Computed values

Within PBEsol, the (001) surface plane of MoWC in #18 (18.1 Å thin film) is found to have a calculated bandgap of 0.00 eV.